Computed values

Mn3Rh (space group Pm-3m, No. 221), +2.25% (001) biaxial strain
functional: PBEsol+DMFT
calculated band gap: 0.0 eV

ordered Ba0.5Sr0.5PdSiGe2 (space group Amm2, No. 38)
functional: HSE
calculated band gap: 0.0 eV

ordered In0.8Al0.2N (space group R3m, No. 160), uniaxial [1-100] strain of -4.5%
functional: HISS
calculated band gap: 1.6 eV

Na2SrPbCl6 (space group R3, No. 146)
functional: HSE
calculated band gap: 5.4 eV

MoRh6Si (space group P4/mmm, No. 123)
functional: HSE
calculated band gap: 0.0 eV

Ca2AgGa (space group Fm-3m, No. 225)
functional: LDA
calculated band gap: 0.0 eV

TiMo3S6Te2 (space group P3m1, No. 156), +3% (0001) biaxial strain
functional: HSE06+D3(BJ)
calculated band gap: 0.0 eV

Pb2Zn3Se4Te (space group R3m, No. 160)
functional: r2SCANh
calculated band gap: 0.8 eV

Cu2Al2S2TeSe (space group P1)
functional: HSE
calculated band gap: 2.3 eV

HgGa2S2Se2 (space group C2, No. 5), P = 2 GPa
functional: mTASK
calculated band gap: 2.5 eV

Y3Fe2Hg (space group P4/mmm, No. 123)
functional: HISS
remark: not the ground state
calculated band gap: 0.0 eV

HfZrCoNi (space group Amm2, No. 38), +2% (001) biaxial strain
functional: LDA (VWN)
calculated band gap: 0.0 eV